Simulation summary

SrYLuH8 [Pmmm], 1 + 1 superlattice | DFT (r2SCAN) | ΔE$_f$: -0.49 eV/atom
AlNi$_2$Sn$_2$ [P$\bar{3}$m1, no. 164] | vdW-DF2 (remark: doubtful: it includes the strain energy of another functional's geometry) | ΔE$_f$: 0.12 eV/atom
cubic Laves phase Cr$_2$Nb | revTPSS | ΔE$_f$: -0.01 eV/atom [experimental value: formation enthalpy -20.9 kJ/mol (cubic, 298 K)]
CoMoRhW [Pmmm, no. 47], 1:1 superlattice | hybrid DFT (HSE06) | ΔE$_f$: 0.13 eV/atom
Co$_4$CuMnSn$_2$ [P4/mmm, no. 123], 1:1 superlattice | DFT (r2SCAN) (remark: doubtful: it relaxed to a cell whose proportions differ from the given one's by over 8%) | ΔE$_f$: 0.09 eV/atom
BaGaLi$_2$ [R$\bar{3}$m, no. 166] | WC (remark: doubtful: it includes the strain energy of another functional's geometry) | ΔE$_f$: -0.22 eV/atom
BrC$_2$ClLa$_2$N$_4$ [Pm, no. 6], 1:1 superlattice | DFT (r2SCAN) | ΔE$_f$: -1.47 eV/atom
Ca$_2$GeLaN [P4/mmm, no. 123] | hybrid DFT (HSE06) (remark: doubtful: it includes the strain energy of another functional's geometry) | ΔE$_f$: -0.98 eV/atom